First-principles data

crystal & case & functional & remark & log10 of the equilibrium fractional coverage by the intact molecule at 250 °C, ignoring reactions \\
\hline
clean W(110) surface & (cyclopentadienyl)tris(dimethylamido)hafnium adsorbed on a full inhibitor layer of CF3COOH (bound by CF3COOH → C2OF3* + O* + ½ H2; 3.4 per nm²), 1.48 nm² supercell, gas pressure 10 Pa & transition-state theory on optB88-vdW//r2SCAN+rVV10 & not checked against measurements; the adsorbed precursor is ionized, so this holds only at about one per cell; with estimated vibrations & -1.4 \\
clean Mo(110) surface & triethylaluminium adsorbed on a full inhibitor layer of aniline (bound by aniline → C6H6N* + ½ H2; 2.6 per nm²), less one molecule per cell,, 1.54 nm² supercell, gas pressure 10 Pa & transition-state theory on optB88-vdW//r2SCAN+rVV10 & not checked against measurements; with estimated vibrations & 0.0 \\